## monoclinic NbO₅V in Cm, no. 8
GGA-PBE results
effective mass of electrons: 1.57 m0

## Rb2NaMnF6 in I4/mmm
r²SCAN results
highest spin moment of any atom: 3.730 μB